Simulation summary

Compound, Space group, Theory, Result
SrMg2As2O8, "R-3, No. 148", r²SCAN, frequency of the lowest Γ-point optical mode (negative values denote imaginary frequencies) 62.47 cm⁻¹; average high-frequency dielectric constant 3.015; long-wavelength refractive index n_∞ averaged over polarisation directions 1.736; birefringence (n_e − n_o) -0.015
Au2TiSe3, Imm2, GGA-PBEsol, cell volume per atom 23 Å³/atom
SrZnInGe2, Imm2, HISS, electronic DOS in a window of about ±0.2 eV centered on the Fermi energy 0.224 states/eV per atom
ScAgCr2O8, I-4m2, GGA-PBEsol, frequency of the lowest Γ-point optical mode (negative values denote imaginary frequencies) 60.77 cm⁻¹